{"compound": "ordered Sn0.75Si0.25O2", "space_group": "Immm, No. 71", "method": "DFT-PBEsol", "electron band mass [m₀]": 0.22}
{"compound": "Li2GeN2", "space_group": "I4/mmm, No. 139", "method": "DFT-PBE", "electron band mass [m₀]": 0.57}